MS1 predicts that ordered Sr$_2$PtCd$_3$Al$_{2.5}$Ga$_{1.5}$ [Fmm2, orthorhombic] (remark: doubtful: it includes the strain energy of another functional's geometry) has an energy of mixing from Sr2PtCd3Ga4 and Sr2PtCd3Al4 in the P-4m2 structure of -2.920 meV/atom.